Computed values

SiH3SiH2_ad on the NiSi(111) facet terminated by both Ni and Si in the presence of 7.8 preadsorbed nickel atoms per nm², 1.16 nm² of surface per periodic cell by rev-vdW-DF2 (remark: an adsorbate has partly split; an adsorbed state may be short-lived) → shortest Si–Ni bond length between adsorbate and surface 2.24 Å, shortest bond from adsorbate Si to surface Si 2.65 Å, shortest H–Ni bond length between adsorbate and surface 1.60 Å, largest Si-H bond length inside the adsorbate 1.69 Å, intra-adsorbate Si–Si bond length 2.90 Å
SiH3SiH2 on Ni-terminated δ-Ni2Si(100) (b < a < c setting) with 5.7 CO nm⁻² preadsorbed, 1.05 nm² of surface per periodic cell by rev-vdW-DF2 (remark: the layer rearranges into a higher form than its reference, and a lower one may exist) → shortest Si–Ni bond length between adsorbate and surface 2.26 Å, largest Si-H bond length inside the adsorbate 1.52 Å, intra-adsorbate Si–Si bond length 2.66 Å
[CH3][N]1[Si]2[N]([CH3])[C]12[CH3] adsorbed on Ni(111) by rev-vdW-DF2 → shortest Si–Ni bond length between adsorbate and surface 2.19 Å, largest C-N bond length inside the adsorbate 1.44 Å, largest N-Si bond length inside the adsorbate 1.87 Å, Si–C bond distance in the adsorbate 2.33 Å, intra-adsorbate C–C bond length 1.49 Å